Calculated properties

cubic AsB [F-43m], interstitial Si, charge +2, no free-carrier scattering, 1e20 defects/cm³
functional: PBEsol (partly with r2SCAN force constants) + T-matrix and Boltzmann transport
remark: the same calculation in r2SCAN missed its lab check on dopants that give free carriers; from a small supercell, whose images affect the defect strongly
lattice thermal conductivity κ$_L$ at 200 K: 201 W/m·K
lattice thermal conductivity κ$_L$ at 400 K: 106 W/m·K
lattice thermal conductivity κ$_L$ at 600 K: 79.8 W/m·K

wurtzite GaN [P63mc], Al on Ga's site, neutral, 1e20 defects/cm³, averaged over directions
functional: HSE06 (partly with r2SCAN force constants) + T-matrix and Boltzmann transport
remark: the same calculation in r2SCAN missed its lab check
lattice thermal conductivity κ$_L$ at 200 K: 290 W/m·K
lattice thermal conductivity κ$_L$ at 400 K: 129 W/m·K
lattice thermal conductivity κ$_L$ at 600 K: 84.8 W/m·K

MgO, Ni incorporated on the Mg sublattice, neutral, 2 unpaired electrons, 1e20 defects/cm³
functional: r2SCAN + T-matrix and Boltzmann transport
remark: this method missed its lab check; leaves out scattering by the defect's spin or reorientation
lattice thermal conductivity κ$_L$ at 200 K: 69.7 W/m·K
lattice thermal conductivity κ$_L$ at 400 K: 34.2 W/m·K
lattice thermal conductivity κ$_L$ at 600 K: 22.0 W/m·K

ZnInGaO4 [R3m], Nb on Ga's site, ordered model, charge +2, no free-carrier scattering, 1e20 defects/cm³, averaged over directions
functional: HSE06 (partly with r2SCAN force constants) + T-matrix and Boltzmann transport
remark: the same calculation in r2SCAN missed its lab check on dopants that give free carriers; the defect's scattering is probably a little low; the real, disordered material conducts heat much less well
lattice thermal conductivity κ$_L$ at 200 K: 37.6 W/m·K
lattice thermal conductivity κ$_L$ at 400 K: 16.3 W/m·K
lattice thermal conductivity κ$_L$ at 600 K: 10.5 W/m·K

zinc-blende GeSi [F-43m], Hf on Si's site, ordered model, neutral, 1e20 defects/cm³
functional: PBEsol (partly with r2SCAN force constants) + T-matrix and Boltzmann transport
remark: the same calculation in r2SCAN missed its lab check; from a small supercell, whose images affect the defect strongly; the real, disordered material conducts heat much less well
lattice thermal conductivity κ$_L$ at 200 K: 37.2 W/m·K
lattice thermal conductivity κ$_L$ at 400 K: 22.9 W/m·K
lattice thermal conductivity κ$_L$ at 600 K: 17.4 W/m·K

C [Fd-3m], Zr on C's site, neutral, 1e20 defects/cm³
functional: PBEsol (partly with r2SCAN force constants) + T-matrix and Boltzmann transport
remark: the same calculation in r2SCAN missed its lab check; from a small supercell, whose images affect the defect strongly
lattice thermal conductivity κ$_L$ at 200 K: 677 W/m·K
lattice thermal conductivity κ$_L$ at 400 K: 384 W/m·K
lattice thermal conductivity κ$_L$ at 600 K: 345 W/m·K

4H-CSi [P6$_3$mc], Ta incorporated on the Si sublattice, 4H polytype, quasi-cubic (k) Si site, charge +1, no free-carrier scattering, 1e20 defects/cm³, averaged over directions
functional: HSE06 (partly with r2SCAN force constants) + T-matrix and Boltzmann transport
remark: the same calculation in r2SCAN missed its lab check on dopants that give free carriers; the defect's scattering is probably a little low; from a small supercell, whose images affect the defect strongly
lattice thermal conductivity κ$_L$ at 200 K: 185 W/m·K
lattice thermal conductivity κ$_L$ at 400 K: 112 W/m·K
lattice thermal conductivity κ$_L$ at 600 K: 82.8 W/m·K

wurtzite AlN [P63mc], Ta on Al's site, charge +2, no free-carrier scattering, 1e20 defects/cm³, averaged over directions
functional: HSE06 (partly with r2SCAN force constants) + T-matrix and Boltzmann transport
remark: the same calculation in r2SCAN missed its lab check on dopants that give free carriers; the defect's scattering is probably a little low
lattice thermal conductivity κ$_L$ at 200 K: 129 W/m·K
lattice thermal conductivity κ$_L$ at 400 K: 85.8 W/m·K
lattice thermal conductivity κ$_L$ at 600 K: 64.9 W/m·K

GaP, B incorporated on the Ga sublattice, neutral, 1e20 defects/cm³
functional: r2SCAN + T-matrix and Boltzmann transport
remark: this method missed its lab check
lattice thermal conductivity κ$_L$ at 200 K: 86.9 W/m·K
lattice thermal conductivity κ$_L$ at 400 K: 47.1 W/m·K
lattice thermal conductivity κ$_L$ at 600 K: 32.0 W/m·K

AsGa, Cl incorporated on the As sublattice, charge +2, no free-carrier scattering, 1e20 defects/cm³
functional: PBEsol (partly with r2SCAN force constants) + T-matrix and Boltzmann transport
remark: the same calculation in r2SCAN missed its lab check on dopants that give free carriers; the defect's scattering is probably a little low
lattice thermal conductivity κ$_L$ at 200 K: 24.4 W/m·K
lattice thermal conductivity κ$_L$ at 400 K: 14.4 W/m·K
lattice thermal conductivity κ$_L$ at 600 K: 10.2 W/m·K

zinc-blende AlAs [F-43m], Si on As's site, charge -1, no free-carrier scattering, 1e20 defects/cm³
functional: PBEsol (partly with r2SCAN force constants) + T-matrix and Boltzmann transport
remark: the same calculation in r2SCAN missed its lab check on dopants that give free carriers; the defect's scattering is probably a little low
lattice thermal conductivity κ$_L$ at 200 K: 76.6 W/m·K
lattice thermal conductivity κ$_L$ at 400 K: 37.8 W/m·K
lattice thermal conductivity κ$_L$ at 600 K: 24.1 W/m·K

Ge, Ga at a substitutional site, charge -1, no free-carrier scattering, 1e20 defects/cm³
functional: r2SCAN + T-matrix and Boltzmann transport
remark: this method missed its lab check on dopants that give free carriers
lattice thermal conductivity κ$_L$ at 200 K: 87.6 W/m·K
lattice thermal conductivity κ$_L$ at 400 K: 42.1 W/m·K
lattice thermal conductivity κ$_L$ at 600 K: 27.2 W/m·K

diamond cubic Si [Fd-3m], B on Si's site, charge -1, no free-carrier scattering, 1e20 defects/cm³
functional: PBEsol (partly with r2SCAN force constants) + T-matrix and Boltzmann transport
remark: the same calculation in r2SCAN missed its lab check on dopants that give free carriers
lattice thermal conductivity κ$_L$ at 200 K: 178 W/m·K
lattice thermal conductivity κ$_L$ at 400 K: 76.4 W/m·K
lattice thermal conductivity κ$_L$ at 600 K: 48.8 W/m·K

AsIn, P incorporated on the In sublattice, charge +2, no free-carrier scattering, 1e20 defects/cm³
functional: r2SCAN + T-matrix and Boltzmann transport
remark: this method missed its lab check on dopants that give free carriers; the defect's scattering is probably a little low; the host's gap nearly or wholly closes in this functional
lattice thermal conductivity κ$_L$ at 200 K: 23.5 W/m·K
lattice thermal conductivity κ$_L$ at 400 K: 12.3 W/m·K
lattice thermal conductivity κ$_L$ at 600 K: 8.04 W/m·K

zincblende AlP [F-43m], Ga incorporated on the Al sublattice, neutral, 1e20 defects/cm³
functional: PBEsol (partly with r2SCAN force constants) + T-matrix and Boltzmann transport
remark: the same calculation in r2SCAN missed its lab check
lattice thermal conductivity κ$_L$ at 200 K: 79.1 W/m·K
lattice thermal conductivity κ$_L$ at 400 K: 39.9 W/m·K
lattice thermal conductivity κ$_L$ at 600 K: 26.7 W/m·K

InP, Nb incorporated on the In sublattice, neutral, 2 unpaired electrons, 1e20 defects/cm³
functional: PBEsol (partly with r2SCAN force constants) + T-matrix and Boltzmann transport
remark: the same calculation in r2SCAN missed its lab check; leaves out scattering by the defect's spin or reorientation; from a small supercell, whose images affect the defect strongly
lattice thermal conductivity κ$_L$ at 200 K: 43.4 W/m·K
lattice thermal conductivity κ$_L$ at 400 K: 22.4 W/m·K
lattice thermal conductivity κ$_L$ at 600 K: 14.3 W/m·K